GaAlAsSb in R3m, (11-20) slab, 6.3-Å-thick slab / PET-MAD-S 1.6 (machine-learned potential) / surface energy: 0.66 J/m2
intermetallic Y2Ni2Ga in Immm, (010) slab, 13.2-Å-thick slab / r²SCAN+rVV10 / surface energy: 1.61 J/m2
intermetallic La6ZnIn in I4/mmm, (100) slab, 13.2-Å-thick slab / LDA (remark: doubtful: it includes the strain energy of another functional's geometry) / surface energy: 0.83 J/m2
In2Ga3As3Sb2 in Imm2, (100) slab, 8.5-Å-thick slab / r²SCAN / surface energy: 0.50 J/m2